{"formula": "(111)-oriented orthorhombic GePd2Sr2 surface", "sg": "Fdd2", "case": "SrPd termination above Sr", "xc": "r²SCAN", "work function [eV]": 2.7}
{"formula": "orthorhombic CoErSi2", "sg": "Cmcm", "case": "interchange of one Co atom and one Si atom, charge: 0", "xc": "r²SCAN", "energy to exchange two nearby atoms [eV]": 0.67}
{"formula": "(100)-oriented monoclinic Mn(H2PO4)2·2H2O surface", "sg": "P2_1/c", "case": "2 H (out of H2O) termination above half a plane of O, H, O (out of H2O) and HO2, from the bulk band edges", "xc": "r2SCAN+U+rVV10", "ionization potential [eV]": 5.8}
{"formula": "alpha-MnSe", "sg": "Fm-3m", "xc": "r²SCAN", "energy above hull [meV/atom]": 40, "cohesive energy [eV/atom]": 3.78, "density [g/cm³]": 5.58, "measured": "cohesive energy 680 kJ/mol (heats of formation), density 5.59 g/cm³ (cubic, 288 K)"}